Within rev-vdW-DF2, Si3H8 adsorbed on Si-terminated tetragonal WSi2(112) precovered with 4.8 CH3 per nm² (1.24 nm² cell) (remark: this method missed its lab check on clean surfaces) is found to have an adsorption energy (negative if bound) of -0.37 eV and a change in adsorption energy from the clean surface (positive if weaker) of 0.17 eV.
NF$_3$ on amorphous HfO$_2$ (6.7 F per nm²) (molecularly adsorbed at 0.84 per nm²) was studied in RPBE-D3//r2SCAN+rVV10 (remark: not checked against measurements; one small patch, and a learned potential made the glass; the surface is metastable, as it has a lower form; at best metastable, as a reacted form is lower in r2SCAN+rVV10), where its adsorption energy (negative if bound) equals -0.22 eV.
Within r2SCAN+rVV10, BCl$_3$ adsorbed on Ge(100)-(2×1) with one SH and one H per dimer, all SH on the same side of the row (molecularly adsorbed at 0.78 per nm²) (remark: not checked against measurements) is found to have an adsorption energy (negative if bound) of -0.62 eV.
Within rev-vdW-DF2, Ru(dmpd)2 adsorbed on Ru(0001) precovered with 7.5 CO per nm² (1.59 nm² cell, dmpd: 2,4-dimethylpentadienyl) (remark: this method missed its lab check on clean surfaces) is found to have an adsorption energy (negative if bound) of -1.68 eV and a change in adsorption energy from the clean surface (positive if weaker) of -0.22 eV.
SiH2I2 adsorbed on Si-terminated tetragonal MoSi2(112) precovered with 14.5 F per nm² (1.24 nm² cell) was studied in rev-vdW-DF2 (remark: this method missed its lab check on clean surfaces; the surface itself rearranges; an adsorbed state may be short-lived; the layer has a lower arrangement that the search missed; may include a further rebuilding of the surface), where its adsorption energy (negative if bound) equals -0.40 eV and its change in adsorption energy from the clean surface (positive if weaker) equals 0.23 eV.
CoCp2 adsorbed on hydroxylated wurtzite ZnO(0001), with 5.6 bridging OH per nm² (molecularly adsorbed at 0.92 per nm²) was studied in ωB97M-V//r2SCAN+rVV10 (remark: not checked against measurements; the slab has an unscreened polarization field; at best metastable, as a reacted form is lower in r2SCAN+rVV10), where its adsorption energy (negative if bound) equals -0.78 eV.
ScCp2Cl adsorbed on Al/Sc-terminated Al3Sc(111) precovered with 2.5 (Cp) per nm² (2.03 nm² cell) was studied in rev-vdW-DF2 (remark: this method missed its lab check on clean surfaces; an adsorbed state may be short-lived), where its adsorption energy (negative if bound) equals -0.99 eV and its change in adsorption energy from the clean surface (positive if weaker) equals 0.41 eV.
Within optB88-vdW//rev-vdW-DF2, SiH$_3$N(CH$_3$)$_2$ on Si-terminated NiSi$_2$(111) with 15.6 Ni atoms per nm² preadsorbed (surface cell area 1.15 nm²) (remark: the same calculation in rev-vdW-DF2 missed its lab check on clean surfaces) is found to have an adsorption energy (negative if bound) of -2.20 eV.